DFT results

arsenic vacancy near the Al2O3/In0.5Ga0.5As(110) interface, 3.1 Å into the In0.5Ga0.5As from interface 1, the upper (110) face of In0.5Ga0.5As against Al2O3, at a site bonded to 2 Ga + 2 In by hybrid DFT (HSE06) (remark: one site in one model) -> net spin magnetic moment in charge state -2 1 Bohr magnetons, closest Ga···In approach across the vacancy at charge state -2 2.82 Å, peak single-atom spin from Hirshfeld population analysis, on Ga, in the -2 charge state 0.21 Bohr magnetons
a Ge dangling bond (backed by two Ge and one O) with B in place of the Ge near the interface of GeO2 on Ge(001), 0.8 Å into the Ge from interface 1 by hybrid DFT (HSE06) (remark: one site in one model) -> net spin magnetic moment in charge state 0 0.00 Bohr magnetons, B–O bond length, the shortest bond of the B atom, in charge state 0 1.313 Å, IAO charge of the B atom, charge state 0 0.12 e
near-interface Si vacancy, SiO2 on the polar faces of 4H SiC, model no. 3, 5.8 Å into the 4H-SiC from interface 1, the Si face, (0001), of 4H-SiC against SiO2, at a site bonded to 4 C by hybrid DFT (HSE06) (remark: one site in one model) -> net spin magnetic moment in charge state -3 1 Bohr magnetons, shortest C···C separation across the vacancy, charge state -3 3.18 Å, peak single-atom spin from Hirshfeld population analysis, on C, in the -3 charge state 0.55 Bohr magnetons
V_N+H near the h-BN/1L-WSe2 interface, 1.9 Å into the h-BN from interface 1 by HSE06+D3(BJ) (remark: one site in one model) -> net spin magnetic moment in charge state +2 0.00 Bohr magnetons, H–B bond length, the shortest bond of the H atom, in charge state +2 1.425 Å, IAO charge of the H atom, charge state +2 0.00 e
an In vacancy near the interface of HfO2 on In-terminated InAs(001), 0.2 Å into the InAs from interface 2, the lower cation-terminated (001) face of InAs against HfO2, at a site bonded to 2 As + 3 O by hybrid DFT (HSE06) (remark: one site in one model; the defect moves or rebonds away from this site) -> net spin magnetic moment in charge state -3 0.00 Bohr magnetons, shortest O···O separation across the vacancy, charge state -3 2.53 Å
2 H added to a regular Si-Si bond near the interface of SiO2 on Si-strained Si0.75Ge0.25(001), 1.5 Å into the Si0.75Ge0.25 from interface 1 by hybrid DFT (HSE06) (remark: one site in one model) -> net spin magnetic moment in charge state +1 1 Bohr magnetons, peak single-atom spin from Hirshfeld population analysis, on Ge, in the +1 charge state 0.50 Bohr magnetons
S on O's site near the interface of amorphous HfO2 on monolayer WS2, 1.3 Å into the amorphous HfO2 from interface 1, at a site bonded to 3 Hf by HSE06+D3(BJ) (remark: one site in one model) -> net spin magnetic moment in charge state +1 1 Bohr magnetons, S–Hf bond length, the shortest bond of the S atom, in charge state +1 2.572 Å, IAO charge of the S atom, charge state +1 -0.37 e, peak single-atom spin from Hirshfeld population analysis, on S, in the +1 charge state 0.57 Bohr magnetons
lone C atom on monolayer h-BN (free-standing) with an SW (5-7-7-5) defect, the relaxed defect's two sides differ, and one is called the upper, at the transition state for passing through by rev-vdW-DF2 on r2SCAN+rVV10 geometries (remark: bonds of the sheet break open; the atom heals the defect) -> net magnetic moment 2 Bohr magnetons, magnitude of the largest atomic moment opposing the main one, in its PAW sphere 0.16 Bohr magnetons, μ_max (PAW sphere) 0.68 Bohr magnetons
N vacancy near the Si3N4/Al0.25Ga0.75N interface, polar faces of Al0.25Ga0.75N, 3.9 Å into the Al0.25Ga0.75N from interface 1, the metal face, (0001), of Al0.25Ga0.75N against Si3N4, at a site bonded to 4 Ga by hybrid DFT (HSE06) (remark: one site in one model) -> net spin magnetic moment in charge state +2 1 Bohr magnetons, shortest Ga···Ga separation across the vacancy, charge state +2 3.37 Å, peak single-atom spin from Hirshfeld population analysis, on Ga, in the +2 charge state 0.16 Bohr magnetons
an adatom of W on free-standing monolayer WSe2 (2H) under 2% biaxial compression by hybrid DFT (HSE06) (remark: the same atoms are lower as another defect; such sites, shapes and spins missed their lab check) -> total spin magnetization for charge state +1 5 Bohr magnetons, total spin magnetization for charge state 0 6 Bohr magnetons, total spin magnetization for charge state -1 5 Bohr magnetons
regular Si atom (as a self-trapping site) near the interface of HfO2/SiO2 on Si(001) (model 2), 0.5 Å into the amorphous HfO2 from interface 2, the first interface of SiO2 with HfO2, at a site bonded to 4 O by hybrid DFT (HSE06) (remark: one site in one model) -> net spin magnetic moment in charge state 0 0.00 Bohr magnetons
O_i point defect near the interface of a-Al2O3 on a-InGaZnO4, 0.9 Å into the amorphous Al2O3 from interface 2, bonded to 2 O at charge +2, bonded to 3 Al at charge -2 by hybrid DFT (HSE06) (remark: one site in one model; its depth differs with its charge) -> net spin magnetic moment in charge state +1 1 Bohr magnetons, length of the shortest bond formed by the O atom, with O, in the +1 charge state 1.301 Å, IAO charge of the O atom, charge state +1 -0.12 e, peak single-atom spin from Hirshfeld population analysis, on O, in the +1 charge state 0.55 Bohr magnetons
single Cs atom adsorbed on a suspended 2H-MoS2 monolayer by hybrid DFT (HSE06) (remark: such sites, shapes and spins missed their lab check) -> total spin magnetization for charge state +1 0.0 Bohr magnetons, d_NN(Cs–S), q = +1 3.61 Å, out-of-plane height of Cs above the monolayer's outer atomic plane in the +1 charge state 3.11 Å, net atomic charge of Cs from Bader analysis, charge state +1 0.94 e
Si vacancy (V_Si) near the Al2O3/4H-SiC(0001) interface, 3.3 Å into the 4H-SiC from interface 1, the Si face, (0001), of 4H-SiC against Al2O3, at a site bonded to 4 C by hybrid DFT (HSE06) (remark: one site in one model) -> net spin magnetic moment in charge state -4 0.00 Bohr magnetons, shortest C···C separation across the vacancy, charge state -4 3.29 Å
interstitial C near the interface of amorphous Al2O3 on amorphous InGaZn4O7, 5.5 Å into the amorphous Al2O3 from interface 2, bonded to 1 Al + 2 O at charge +2 by hybrid DFT (HSE06) (remark: one site in one model) -> net spin magnetic moment in charge state +2 0.00 Bohr magnetons, C–O bond length, the shortest bond of the C atom, in charge state +2 1.226 Å, IAO charge of the C atom, charge state +2 0.29 e
a Si dangling bond (backed by three Si) with added SH near the interface of Si2N2O on Si(001), 1.0 Å into the Si from interface 2 by hybrid DFT (HSE06) (remark: one site in one model; its depth differs with its charge) -> net spin magnetic moment in charge state 0 0.00 Bohr magnetons
an O vacancy with added H near the interface of amorphous HfO2 on amorphous Al2O3, 0.9 Å into the amorphous HfO2 from interface 1 by hybrid DFT (HSE06) (remark: one site in one model; its depth differs with its charge) -> net spin magnetic moment in charge state -1 0.00 Bohr magnetons, H–Hf bond length, the shortest bond of the H atom, in charge state -1 1.932 Å, IAO charge of the H atom, charge state -1 -0.25 e
interstitial H in the near-interface region of the Al2SiO5/GaN(0001) system, 2.5 Å into the amorphous Al2SiO5 from interface 1, the Ga face, (0001), of GaN against Al2SiO5, bonded to 1 O at charge +1, bonded to 1 Al + 1 Si at charge -1 by hybrid DFT (HSE06) (remark: one site in one model) -> net spin magnetic moment in charge state -1 0.00 Bohr magnetons, H–Si bond length, the shortest bond of the H atom, in charge state -1 1.589 Å, IAO charge of the H atom, charge state -1 -0.23 e
Ga on Si's site near the interface of SiO2 on the polar faces of Al0.25Ga0.75N, 1.8 Å into the amorphous SiO2 from interface 1, the metal face, (0001), of Al0.25Ga0.75N against SiO2, at a site bonded to 4 O by hybrid DFT (HSE06) (remark: one site in one model) -> net spin magnetic moment in charge state 0 1 Bohr magnetons, Ga–O bond length, the shortest bond of the Ga atom, in charge state 0 1.762 Å, IAO charge of the Ga atom, charge state 0 1.21 e, peak single-atom spin from Hirshfeld population analysis, on O, in the 0 charge state 0.66 Bohr magnetons
As vacancy near the heterointerface of Al0.25Ga0.75As grown pseudomorphically on GaAs(001), 5.0 Å into the Al0.25Ga0.75As from interface 1, at a site bonded to 1 Al + 3 Ga by hybrid DFT (HSE06) (remark: one site in one model; the defect moves or rebonds away from this site) -> net spin magnetic moment in charge state -3 0.00 Bohr magnetons, shortest Ga···Ga separation across the vacancy, charge state -3 2.41 Å
H_i close to the Si(001)–Al2O3 boundary, 1.0 Å into the amorphous Al2O3 from interface 2, the lower (001) face of Si against Al2O3, bonded to 1 O at charge +1, bonded to 1 Si at charge -1 by hybrid DFT (HSE06) (remark: one site in one model; its depth differs with its charge) -> net spin magnetic moment in charge state -1 0.00 Bohr magnetons, H–Si bond length, the shortest bond of the H atom, in charge state -1 1.536 Å, IAO charge of the H atom, charge state -1 -0.20 e
an O vacancy with added 2 F near the interface of orthorhombic HfO2(100) on amorphous SiO2, 0.7 Å into the orthorhombic HfO2 from interface 1 by hybrid DFT (HSE06) (remark: one site in one model) -> net spin magnetic moment in charge state 0 0.00 Bohr magnetons
an extra Y atom in amorphous SiOₓ with x = 1.5, charge +1, mean over cells by DFT (r2SCAN) (remark: the glass is a bond-switching model) -> total magnetization at the starting point of the migration path 0.0 Bohr magnetons, first-neighbor distance of Y at the starting point of the migration path 2.04 Å, glass strain energy at the initial minimum of the migration path 7.49 eV
O vacancy with added H near the SiO2/Si(001) interface, 1.1 Å into the amorphous SiO2 from interface 1 by hybrid DFT (HSE06) (remark: one site in one model) -> net spin magnetic moment in charge state -1 0.00 Bohr magnetons, H–Si bond length, the shortest bond of the H atom, in charge state -1 1.447 Å, IAO charge of the H atom, charge state -1 -0.15 e
Fe_Hf in free-standing monolayer 1T-HfSe2 by hybrid DFT (HSE06) (remark: such sites, shapes and spins missed their lab check) -> total spin magnetization for charge state -1 5 Bohr magnetons, d_NN(Fe–Se), q = -1 2.63 Å, net atomic charge of Fe from Bader analysis, charge state -1 1.25 e, total spin magnetization for charge state -2 4 Bohr magnetons, d_NN(Fe–Se), q = -2 2.67 Å, net atomic charge of Fe from Bader analysis, charge state -2 1.07 e
interstitial Ag near the interface of amorphous HfO2 on amorphous InGaZn4O7, 3.7 Å into the amorphous InGaZn4O7 from interface 2, bonded to 4 O at charge +5, bonded to 3 O + 3 Zn at charge +1 by hybrid DFT (HSE06) (remark: one site in one model; the defect moves or rebonds away from this site; its depth differs with its charge) -> net spin magnetic moment in charge state +4 1 Bohr magnetons, Ag–O bond length, the shortest bond of the Ag atom, in charge state +4 2.116 Å, IAO charge of the Ag atom, charge state +4 1.04 e, peak single-atom spin from Hirshfeld population analysis, on Ag, in the +4 charge state 0.44 Bohr magnetons
Co_Zr in free-standing monolayer 1T-ZrS2 by hybrid DFT (HSE06) (remark: such sites, shapes and spins missed their lab check) -> total spin magnetization for charge state 0 3 Bohr magnetons, d_NN(Co–S), q = 0 2.32 Å, net atomic charge of Co from Bader analysis, charge state 0 1.00 e, total spin magnetization for charge state -1 2 Bohr magnetons, d_NN(Co–S), q = -1 2.37 Å, net atomic charge of Co from Bader analysis, charge state -1 1.04 e
an O vacancy near the interface of ZrO2/SiO2 on Si(001), 0.8 Å into the amorphous SiO2 from interface 3, the second interface of SiO2 with ZrO2, at a site bonded to 1 Si + 2 Zr by hybrid DFT (HSE06) (remark: one site in one model) -> net spin magnetic moment in charge state 0 0.00 Bohr magnetons, closest Si···Zr approach across the vacancy at charge state 0 2.93 Å
N replacing O, plus added H, near the interface of an amorphous Al2O3 layer on amorphous InGa3Zn2O8, 6.3 Å into the amorphous InGa3Zn2O8 from interface 1 by hybrid DFT (HSE06) (remark: one site in one model; the passivant doesn't stay bonded at the defect) -> net spin magnetic moment in charge state +4 0.00 Bohr magnetons
nitrogen vacancy near the Si3N4/GaN(1-100) interface, 0.5 Å into the GaN from interface 2, at a site bonded to 3 Ga + 1 Si by hybrid DFT (HSE06) (remark: one site in one model) -> net spin magnetic moment in charge state -3 0.00 Bohr magnetons, closest Si···Ga approach across the vacancy at charge state -3 2.33 Å
H_i point defect near the interface of a-Al2O3 on a-Si3N4, 2.3 Å into the amorphous Si3N4 from interface 2, bonded to 1 N at charge +1, bonded to 1 Si at charge -1 by hybrid DFT (HSE06) (remark: one site in one model) -> net spin magnetic moment in charge state -1 0.00 Bohr magnetons, H–Si bond length, the shortest bond of the H atom, in charge state -1 1.453 Å, IAO charge of the H atom, charge state -1 -0.17 e
a Ga vacancy with added H near the interface of amorphous SiO2 on β-Ga2O3(-201), 2.5 Å into the β-Ga2O3 from interface 1 by hybrid DFT (HSE06) (remark: one site in one model) -> net spin magnetic moment in charge state -2 0.00 Bohr magnetons, H–O bond length, the shortest bond of the H atom, in charge state -2 0.984 Å, IAO charge of the H atom, charge state -2 0.40 e